First-principles data

Calculations on substitutional Ta on the Si site at the interstitial-type Frank partial dislocation in Si (elemental silicon) (No. 227) (Burgers vector 1/3⟨111⟩, line along ⟨110⟩, fault plane (111), core structure: 5/7 ring, with every atom fourfold, one defect per 15.4 Å of line) with dielectric-dependent r²SCAN hybrid on r²SCAN geometries (remark: the same calculation in r2SCAN missed its lab check) yield a defect–dislocation interaction energy at defect charge q = 0, with attraction counted as positive of 2.14 eV. With r²SCAN, we obtain for fluorine on the carbon sublattice at the Si-core 90° Shockley partial dislocation in SiC (carborundum) (No. 216) (Burgers vector 1/6⟨112⟩, line along ⟨110⟩, glide plane (111), core structure: glide set, with the double-period reconstruction, one defect per 12.3 Å of line) (remark: this method missed its lab check in Si; an electronic state is unsure) a binding energy to the dislocation (positive = attractive) at a Fermi level 0.52 eV above the VBM of 1.76 eV and a binding energy to the dislocation (positive = attractive) at a Fermi level 1.72 eV above the VBM of 2.33 eV. With r²SCAN, we obtain for Ti on Ga's site at the threading mixed (a+c) dislocation in GaN (P63mc) (Burgers vector 1/3⟨11-23⟩, line along [0001], glide plane (1-100), lowest core structure found, one defect per 10.4 Å of line) (remark: this method missed its lab check in Si; may not be converged with the cell's size) a defect–dislocation interaction energy at defect charge q = +1, with attraction counted as positive of 0.93 eV. With dielectric-dependent r²SCAN hybrid on r²SCAN geometries, we obtain for Cu on In's site at the perfect screw dislocation in InP (F-43m) (Burgers vector 1/2⟨110⟩, line along ⟨110⟩, core structure: glide set, reconstructed with a double period, one defect per 16.7 Å of line) (remark: the same calculation in r2SCAN missed its lab check in Si) an Eb to the dislocation (Eb > 0 attractive), EF at midgap, q_core = 0, q_bulk = -2 of 1.50 eV. Calculations on interstitial S at the 1/2⟨110⟩ 60° dislocation in Al (Fm-3m) (Burgers vector 1/2⟨110⟩, line along ⟨110⟩, glide plane (111), one defect per 8.5 Å of line) with RPBE on PBEsol geometries (remark: the same calculation in r2SCAN missed its lab check) yield a defect–dislocation binding energy, positive for attraction of 1.82 eV. Calculations on Sc replacing Al at a screw-type threading dislocation with a c-type Burgers vector in AlN (aluminium nitride) (No. 186) (b = [0001], u = [0001], lowest-energy core of those found, linear defect density 1/(10.0 Å)) with HSE06 on r²SCAN geometries (remark: the same calculation in r2SCAN missed its lab check in Si) yield a defect–dislocation interaction energy at defect charge q = 0, with attraction counted as positive of 2.48 eV. Calculations on H interstitial at the Sb-core 30° Shockley partial dislocation in AlSb (aluminium antimonide) (No. 216) (Burgers vector 1/6⟨112⟩, line along ⟨110⟩, glide plane (111), core structure: glide set, with its core atoms paired along the line, one defect per 17.5 Å of line) with r²SCAN (remark: this method missed its lab check in Si; the core shifts or is rebuilt, so it depends on the defects' spacing; includes the potential of a charged line, which depends on the cell) yield a defect–dislocation interaction energy at defect charge q = -1, with attraction counted as positive of 0.91 eV and a defect–dislocation interaction energy at defect charge q = +1, with attraction counted as positive of 0.05 eV. With r²SCAN on PBEsol geometries, we obtain for interstitial F at the ⟨100⟩ edge dislocation in Ta (Im-3m) (Burgers vector ⟨100⟩, line along ⟨011⟩, glide plane (011), one defect per 9.3 Å of line) (remark: this method missed its lab check) a defect–dislocation binding energy, positive for attraction of 1.66 eV. With r²SCAN, we obtain for interstitial O at the perfect screw dislocation in GaAs (gallium monoarsenide) (No. 216) (Burgers vector 1/2⟨110⟩, line along ⟨110⟩, core structure: glide set, reconstructed with a double period, one defect per 16.0 Å of line) (remark: this method missed its lab check in Si) a binding energy to the dislocation (positive = attractive) at a Fermi level 0.14 eV above the VBM of 2.21 eV and a binding energy to the dislocation (positive = attractive) at a Fermi level 0.79 eV above the VBM of 2.21 eV. Calculations on H interstitial at the Te-core 30° Shockley partial dislocation in CdTe (cadmium(II) telluride) (No. 216) (1/6⟨112⟩ Burgers vector, ⟨110⟩ line direction, (111) glide plane, lowest-energy core among those tried, defects 18.5 Å apart along the line) with r²SCAN (remark: this method missed its lab check in Si; includes the potential of a charged line, which depends on the cell) yield a binding energy to the dislocation (positive = attractive) at a Fermi level 0.51 eV above the VBM of 1.18 eV and a binding energy to the dislocation (positive = attractive) at a Fermi level 1.12 eV above the VBM of 0.97 eV. With HSE06 on r²SCAN geometries, we obtain for interstitial O at the 90° Shockley partial in Ge (Fd-3m) (Burgers vector 1/6⟨112⟩, line along ⟨110⟩, glide plane (111), core structure: glide set, with the single-period reconstruction, one defect per 16.1 Å of line) (remark: the same calculation in r2SCAN missed its lab check in Si; an electronic state is unsure) a defect–dislocation interaction energy at defect charge q = 0, with attraction counted as positive of 0.91 eV. Calculations on interstitial Be at the B core of the 90° Shockley partial in BAs (F-43m) (Burgers vector 1/6⟨112⟩, line along ⟨110⟩, glide plane (111), core structure: glide set, with the double-period reconstruction, one defect per 13.5 Å of line) with r²SCAN (remark: this method missed its lab check in Si; includes the potential of a charged line, which depends on the cell) yield a binding energy to the dislocation (positive = attractive) at a Fermi level 0.11 eV above the VBM of 1.71 eV and a binding energy to the dislocation (positive = attractive) at a Fermi level 0.54 eV above the VBM of 1.71 eV. With dielectric-dependent r²SCAN hybrid on r²SCAN geometries, we obtain for substitutional Cu on the Al site at the Al-core 30° Shockley partial in AlAs (aluminium arsenide) (No. 216) (Burgers vector 1/6⟨112⟩, line along ⟨110⟩, glide plane (111), core structure: glide set, with its core atoms paired along the line, one defect per 16.1 Å of line) (remark: the same calculation in r2SCAN missed its lab check in Si) an Eb to the dislocation (Eb > 0 attractive), EF at midgap, q_core = 0, q_bulk = -1 of 1.52 eV. Calculations on interstitial Ni at the core of the pure-edge Lomer dislocation with P core atoms in GaP (gallium monophosphide) (No. 216) (Burgers vector 1/2⟨110⟩, line along ⟨110⟩, glide plane (001), core structure: 5/7 ring, one defect per 15.4 Å of line) with dielectric-dependent r²SCAN hybrid on r²SCAN geometries (remark: the same calculation in r2SCAN missed its lab check in Si; the crystal between the cell's cores is strongly sheared) yield a defect–dislocation interaction energy at defect charge q = 0, with attraction counted as positive of 0.60 eV. Calculations on Cu replacing Zn at a mixed edge–screw threading dislocation with an a+c Burgers vector in ZnO (zinc monoxide) (No. 186) (Burgers vector b = 1/3⟨11-23⟩, ξ ∥ [0001], glide plane (1-100), most stable core structure found, defect spacing of 10.4 Å along the dislocation line) with r²SCAN (remark: this method missed its lab check in Si; may not be converged with the cell's size) yield a defect–dislocation interaction energy at defect charge q = 0, with attraction counted as positive of 0.98 eV. With r²SCAN on PBEsol geometries, we obtain for Bi_Mo at a ⟨100⟩-type edge dislocation in Mo (molybdenum) (No. 229) (dislocation with b = ⟨100⟩ lying along ⟨011⟩ in the (011) slip plane, defect–image distance 8.9 Å along the line) (remark: this method missed its lab check in other metals) a defect–dislocation binding energy, positive for attraction of 2.39 eV. Calculations on sulfur on the antimony sublattice at the Ga-core 90° Shockley partial dislocation in GaSb (gallium(III) antimonide) (No. 216) (Burgers vector 1/6⟨112⟩, line along ⟨110⟩, glide plane (111), core structure: glide set, with the double-period reconstruction, one defect per 17.3 Å of line) with HSE06 on r²SCAN geometries (remark: the same calculation in r2SCAN missed its lab check in Si; includes the potential of a charged line, which depends on the cell; an electronic state is unsure) yield a defect–dislocation interaction energy at defect charge q = +1, with attraction counted as positive of 0.69 eV. Calculations on Na_Zn at the perfect screw dislocation in ZnTe (zinc telluride) (No. 216) (1/2⟨110⟩ Burgers vector, ⟨110⟩ line direction, most stable core configuration found, defect spacing 17.3 Å along the line) with r²SCAN (remark: this method missed its lab check in Si) yield a defect–dislocation interaction energy at defect charge q = -1, with attraction counted as positive of 0.84 eV. Calculations on Li on Zn's site at the S core of the 30° Shockley partial in ZnS (F-43m) (Burgers vector 1/6⟨112⟩, line along ⟨110⟩, glide plane (111), core structure: glide set, unreconstructed, one defect per 15.2 Å of line) with r²SCAN (remark: this method missed its lab check in Si; the clean core has a lower form, which was corrected for; includes the potential of a charged line, which depends on the cell) yield a defect–dislocation interaction energy at defect charge q = -1, with attraction counted as positive of -0.17 eV.